According to ωB97M-V//ωB97X-D3(BJ), the gas-phase ion-pair formation e⁻ + Ga(dmae) → Ga⁺ + dmae⁻ + e⁻ (dmae: 2-dimethylaminoethoxo) (remark: not checked against measurements) has a thermochemical onset at 0 K of 8.57 eV. According to PBE0-D3(BJ)//ωB97X-D3(BJ), the gas-phase dissociative ionization e⁻ + MoO(NH2)2 → MoO(NH2)⁺ + NH2 + 2 e⁻ (remark: not checked against measurements; a ground state's spin is unsure) has a thermochemical onset at 0 K of 11.07 eV. According to ωB97M-V//ωB97X-D3(BJ), the gas-phase dissociative ionization e⁻ + C7F8 → C7F7 (SMILES F[C](F)c1c(F)c(F)c(F)c(F)c1F) + F⁺ + 2 e⁻ (parent molecule: octafluorotoluene) has a thermochemical onset at 0 K of 22.47 eV. According to CCSD(T)//ωB97X-D3(BJ), the gas-phase dissociative electron attachment e⁻ + GeMeF2 → GeMeF + F⁻ (remark: not checked against measurements) has a thermochemical onset at 0 K of 0.52 eV. According to B2GP-PLYP-D3(BJ)//ωB97X-D3(BJ), the fragmentation of an isolated Ir(SiH<sub>3</sub>)(CO) molecule into Ir(CO)⁻ and SiH<sub>3</sub> upon electron attachment (remark: not checked against measurements) has a thermochemical onset at 0 K of 1.54 eV. According to B2GP-PLYP-D3(BJ)//ωB97X-D3(BJ), the gas-phase dissociative ionization e⁻ + SiCl2(NCMe) → SiCl(NCMe)⁺ + Cl + 2 e⁻ (NCMe: acetonitrile) (remark: not checked against measurements) has a thermochemical onset at 0 K of 10.09 eV. According to CCSD(T)//ωB97X-D3(BJ), the gas-phase dissociative ionization e⁻ + SbMe2(NHMe) → SbMe(NHMe)⁺ + CH3 + 2 e⁻ (remark: not checked against measurements) has a thermochemical onset at 0 K of 8.96 eV. According to ωB97M-V//ωB97X-D3(BJ), the gas-phase ion-pair formation e⁻ + GeF4(NHMe2) → GeF4⁻ + HNMe2⁺ + e⁻ (remark: not checked against measurements) has a thermochemical onset at 0 K of 7.68 eV. According to CCSD(T)//ωB97X-D3(BJ), the gas-phase ion-pair formation e⁻ + PH2(NHMe) → PH(NHMe)⁺ + H⁻ + e⁻ (remark: not checked against measurements) has a thermochemical onset at 0 K of 9.39 eV. According to B2GP-PLYP-D3(BJ)//ωB97X-D3(BJ), the gas-phase dissociative ionization e⁻ + SiH3CH2SiH2Me → SiH3CH2SiHCH3⁺ (rearranged) + H + 2 e⁻ (parent molecule: 1,3-disilabutane) (remark: not checked against measurements) has a thermochemical onset at 0 K of 10.08 eV. At the ωB97M-V//ωB97X-D3(BJ) level, the gas-phase dissociative ionization e⁻ + GeCl3(SMe) → GeCl2(SMe)⁺ + Cl + 2 e⁻ (remark: not checked against measurements) shows a thermochemical onset at 0 K of 11.43 eV. At the ωB97M-V//ωB97X-D3(BJ) level, the gas-phase dissociative ionization e⁻ + SnMe3(SiMe3) → SnMe3 + SiMe3⁺ + 2 e⁻ (remark: not checked against measurements) shows a thermochemical onset at 0 K of 9.03 eV. At the ωB97M-V//ωB97X-D3(BJ) level, the gas-phase dissociative ionization e⁻ + Rh(acac)(CO) → Rh(CO) + acac⁺ (rearranged) + 2 e⁻ (acac: acetylacetonato) (remark: not checked against measurements) shows a thermochemical onset at 0 K of 11.60 eV. At the B2GP-PLYP-D3(BJ)//ωB97X-D3(BJ) level, the gas-phase dissociative ionization e⁻ + Zr(NEt2) → Zr⁺ + NEt2 + 2 e⁻ (remark: not checked against measurements; a ground state's spin is unsure; an atom's spin-orbit lowering may be too small) shows a thermochemical onset at 0 K of 10.03 eV. According to r2SCAN-D4//ωB97X-D3(BJ), the gas-phase dissociative electron attachment e⁻ + ZrCl4(CO) → ZrCl3(CO) + Cl⁻ (remark: not checked against measurements) has a thermochemical onset at 0 K of 0.76 eV. According to B2GP-PLYP-D3(BJ)//ωB97X-D3(BJ), the gas-phase dissociative ionization e⁻ + GeH2(py) → GeH2⁺ (as loosely held pieces) + pyridine + 2 e⁻ (py: pyridine) (remark: not checked against measurements) has a thermochemical onset at 0 K of 9.86 eV.